Simulation summary

gas-phase dissociative electron attachment e⁻ + MgCp(OtBu) → MgCp⁻ + OtBu by r2SCAN-D4//ωB97X-D3(BJ) (remark: not checked against measurements) -> 0 K thermochemical threshold energy 3.18 eV
gas-phase dissociative electron attachment e⁻ + Ru(NH2)(hfac)(CO)2 → Ru(NH2)(CO)2 + hfac⁻, hfac: hexafluoroacetylacetonato by r2SCAN-D4//ωB97X-D3(BJ) (remark: not checked against measurements) -> 0 K thermochemical threshold energy -0.32 eV
the gas-phase dissociative electron attachment e⁻ + MoCl3(OEt) → MoCl2(OEt)⁻ + Cl by CCSD(T)//ωB97X-D3(BJ) (remark: not checked against measurements) -> 0 K thermochemical threshold energy 1.64 eV
gas-phase dissociative ionization e⁻ + SiMe3(NHtBu) → SiMe2(NHtBu) + CH3⁺ + 2 e⁻ by CCSD(T)//ωB97X-D3(BJ) (remark: not checked against measurements) -> 0 K thermochemical threshold energy 13.69 eV
the gas-phase dissociative ionization e⁻ + HfI(NMe2) → HfI + NMe2⁺ (rearranged) + 2 e⁻ by r2SCAN-D4//ωB97X-D3(BJ) (remark: not checked against measurements) -> 0 K thermochemical threshold energy 10.13 eV
gas-phase dissociative electron attachment e⁻ + LaEt2(OH) → LaEt2 + OH⁻ by CCSD(T)//ωB97X-D3(BJ) (remark: not checked against measurements) -> 0 K thermochemical threshold energy 3.60 eV
gas-phase DEA of BCl$_{2}$(Me-amd) releasing the Me-amd⁻ anion and neutral BCl$_{2}$, Me-amd: N,N'-dimethylacetamidinato by CCSD(T)//ωB97X-D3(BJ) (remark: not checked against measurements) -> 0 K thermochemical threshold energy 3.60 eV
gas-phase ion-pair formation e⁻ + AsH(NEt2)2 → As(NEt2)2⁺ + H⁻ + e⁻ by B2GP-PLYP-D3(BJ)//ωB97X-D3(BJ) (remark: not checked against measurements) -> 0 K thermochemical threshold energy 7.75 eV
the gas-phase dissociative ionization e⁻ + Se(NEt2)(OH) → Se(NEt2)⁺ + OH + 2 e⁻ by B2GP-PLYP-D3(BJ)//ωB97X-D3(BJ) (remark: not checked against measurements) -> 0 K thermochemical threshold energy 9.91 eV
gas-phase dissociative ionization e⁻ + SbCl3(PMe3) → SbCl2(PMe3)⁺ + Cl + 2 e⁻ by PBE0-D3(BJ)//ωB97X-D3(BJ) (remark: not checked against measurements) -> 0 K thermochemical threshold energy 9.18 eV
gas-phase dissociative ionization e⁻ + TePh2 → TePh + Ph⁺ + 2 e⁻ by B2GP-PLYP-D3(BJ)//ωB97X-D3(BJ) (remark: not checked against measurements) -> 0 K thermochemical threshold energy 10.95 eV
gas-phase CO⁺ formation via e⁻ + Cr(CO)$_{4}$(N$_{2}$) → Cr(CO)$_{3}$(N$_{2}$) + CO⁺ + 2e⁻ by r2SCAN-D4//ωB97X-D3(BJ) -> 0 K thermochemical threshold energy 15.63 eV
the gas-phase dissociative ionization e⁻ + Mg(EtCp)(NH2) → Mg(NH2)⁺ + EtCp + 2 e⁻ by ωB97M-V//ωB97X-D3(BJ) (remark: not checked against measurements) -> 0 K thermochemical threshold energy 10.54 eV
gas-phase dissociative electron attachment e⁻ + Co(CO)(NO)(PMe3) → Co(NO)(PMe3)⁻ + CO by ωB97M-V//ωB97X-D3(BJ) (remark: not checked against measurements; far from the other functionals; spin-contaminated; a structure keeps a stray imaginary mode) -> 0 K thermochemical threshold energy 1.05 eV
gas-phase dissociative ionization e⁻ + SiMe3(iBu) → SiMe2(iBu)⁺ + CH3 + 2 e⁻ by CCSD(T)//ωB97X-D3(BJ) (remark: not checked against measurements) -> 0 K thermochemical threshold energy 9.91 eV
gas-phase dissociative electron attachment e⁻ + AlCl2(NHtBu) → AlCl(NHtBu) + Cl⁻ by CCSD(T)//ωB97X-D3(BJ) (remark: not checked against measurements) -> 0 K thermochemical threshold energy 1.55 eV
the gas-phase dissociative electron attachment e⁻ + NbF5(PMe3) → NbF5⁻ + PMe3 by r2SCAN-D4//ωB97X-D3(BJ) (remark: not checked against measurements) -> 0 K thermochemical threshold energy -0.39 eV
gas-phase dissociative electron attachment e⁻ + Hf(OMe)4(SMe2) → Hf(OMe)3(SMe2)⁻ (as loosely held pieces) + OCH3 by ωB97M-V//ωB97X-D3(BJ) (remark: not checked against measurements) -> 0 K thermochemical threshold energy 4.86 eV
the gas-phase dissociative ionization e⁻ + SePhCl → SePh⁺ + Cl + 2 e⁻ by PBE0-D3(BJ)//ωB97X-D3(BJ) (remark: not checked against measurements) -> 0 K thermochemical threshold energy 10.65 eV
gas-phase dissociative electron attachment e⁻ + La(OH)(OEt)2 → La(OEt)2⁻ + OH by r2SCAN-D4//ωB97X-D3(BJ) (remark: not checked against measurements) -> 0 K thermochemical threshold energy 4.52 eV
gas-phase electron-impact dissociative ionization of WOCl$_{4}$·py to WOCl$_{4}$⁺ + neutral pyridine, with 2 electrons outgoing, py: pyridine by r2SCAN-D4//ωB97X-D3(BJ) (remark: not checked against measurements) -> 0 K thermochemical threshold energy 11.19 eV
gas-phase dissociative electron attachment e⁻ + YCl2(NMe2) → YCl2 + NMe2⁻ by B2GP-PLYP-D3(BJ)//ωB97X-D3(BJ) (remark: not checked against measurements) -> 0 K thermochemical threshold energy 3.33 eV
gas-phase ion-pair formation e⁻ + RuH(hfac)(CO)2 → RuH(hfac)(CO)⁻ + CO⁺ + e⁻, hfac: hexafluoroacetylacetonato by PBE0-D3(BJ)//ωB97X-D3(BJ) (remark: not checked against measurements) -> 0 K thermochemical threshold energy 13.98 eV
gas-phase dissociative electron attachment e⁻ + BMe2(tBu) → BMe(tBu) + CH3⁻ by ωB97M-V//ωB97X-D3(BJ) (remark: not checked against measurements) -> 0 K thermochemical threshold energy 4.43 eV